RPBE on r²SCAN geometries run on germanium interstitial in amorphous TiSi, relaxed from the largest voids, site-averaged (remark: not checked against measurements; a learned potential made the glass) finished: solution energy with respect to elemental bulk Ge = 0.53 eV
transition-state theory on rev-vdW-DF2//r²SCAN+rVV10 run on non-crystalline SiO2 with 4.1 F atoms per square nanometre, ligand transfer F* + AlCl2(CH3) → Cl* + AlFCl(CH3), which hands Cl to a top Si atom (originally bonded to 3 O and 1 F), 1.45 nm² surface cell (remark: r2SCAN+rVV10 missed its lab check on barriers; a higher saddle may lie on the way; one patch of a glass that a learned potential made; the surface is metastable, as it has a lower form) finished: log10 of the gas-surface reaction rate per open site in s⁻¹ at 1 Torr and 150 °C, gas phase as the initial state = -3.6, log10 of the gas-surface reaction rate per open site in s⁻¹ at 1 Torr and 250 °C, gas phase as the initial state = -2.9, log10 of the gas-surface reaction rate per open site in s⁻¹ at 1 Torr and 350 °C, gas phase as the initial state = -2.4, lg(k/s⁻¹) at 150 °C, reactant already adsorbed = 1.0, lg(k/s⁻¹) at 250 °C, reactant already adsorbed = 3.1, lg(k/s⁻¹) at 350 °C, reactant already adsorbed = 4.6
r²SCAN on r²SCAN+rVV10 geometries run on clean (0001) face of Al2O3 in the alpha phase, Cl atom (bonded to W, and to Al of the surface; one of 2 alike) of intact adsorbed WOCl4, 0.73 nm⁻² coverage (remark: partly dissociated, with a bond stretched by over 18%; at best metastable, as a reacted form is lower; a bond of the surface opens) finished: Bader effective charge of chlorine in the ground state = -0.75 e, Cl Bader charge (core-hole state, incl. hole charge) = 0.01 e, change in adsorbate Bader electron population from the ground state to the core-hole state (overestimates electron transfer) = 0.14, initial-state Cl 2p3/2 CLS range over like atoms (max − min) = 0.26 eV
PBEsol ΔSCF on r²SCAN geometries run on monoclinic HfO2(001) between Ti3AlC(001) electrodes, Ti atom (bonded to 3 O at 2.17 to 2.39 Å, 2 Al at 2.59 to 3.01 Å and 1 Ti at 3.33 Å; 3.2 Å from the defect's centre; 1.0 Å outside the electrode's outer plane) at F on C's site (2.1 Å into the electrode from the electrode's outer plane) in a stack (remark: atoms' shifts narrowly missed their lab check; one small model of the interface; includes a wider rearrangement of the stack; the stack's own moments are left out) finished: ΔE_B(Ti 2p) relative to the same atom in the defect-free system = 0.18 eV, Ti 2p binding-energy shift excluding final-state screening, vs. the same atom with no defect = 0.41 eV, final-state contribution to the Ti 2p core-level shift relative to the same atom without the defect = -0.23 eV
r²SCAN ΔSCF on r²SCAN+rVV10 geometries run on bare wurtzite ZnO(10-10) surface, Cl atom (bonded to 2 Zn of the surface; Cl-surface Zn 2.20 to 2.52 Å) of the adsorbed product of the step TiCl3* → TiCl2* + Cl* (earlier: TiCl4 dissociates at its bond to Cl), 0.75 nm⁻² coverage (remark: its lab check passed, but had no case like this; the product may have lower forms) finished: E_B(Cl 2p3/2) (adsorbate-free surface E_vac = 0, calibrated to one experimental line) = 203.90 eV
r²SCAN+rVV10 run on NH2/NH-terminated β-Si3N4(0001) (6.0 NH2 nm⁻², 6.0 NH nm⁻²), band of the scissor of NH2 bonded to Hf and Si (3 modes per cell) at the reacting site after the step N-H* + HfBr4 → N-HfBr3* + HBr, cell area 1.5 nm² (remark: such values missed their lab check in r2SCAN+rVV10; the product may have lower forms) finished: harmonic freq. (intensity-weighted avg.) = 1555 cm^-1, harmonic frequency ω of the deuterated analog (D for H) = 1150 cm^-1
one-shot HSE06 on r²SCAN+rVV10 orbitals and geometries run on a free-standing (10-11) film of 6 cation layers cut from hexagonal (P-3m1) La2O3, indexed on a 3.9 × 3.9 × 6.1 Å cell, 2×1 cell, with 3 HF taken up on each face per 55 Å² cell (remark: this method missed its lab check; sensitive to the arrangement of H; the k-mesh can miss a band edge) finished: ionization energy from the bulk VBM averaged over both surfaces = 6.96 eV
hybrid DFT (HSE06) run on 2H-WS2 [P63/mmc], Mo on W's site next to interstitial H, 2H polytype, at the measured lattice, charge -1, Cs symmetry, local vibrational mode: the highest of 4, mainly a stretch of S-H (remark: rough, as the stretch pulls hard on its neighbours) finished: wave number within the harmonic approximation = 1882 cm^-1